First-principles data

At the r2SCAN with semicore states level, an O atom (bonded to 2 In and 2 Zn at 1.90 to 2.28 Å) (the lower in coupling of 2 such) in a-InGaZnO₄ obtained at a quenching rate of 270 K ps⁻¹ (melt-quench model no. 6, without defects) (remark: such values missed their lab check; a learned potential made the glass) shows a quadrupole coupling C_Q of ¹⁷O of -3.83 MHz.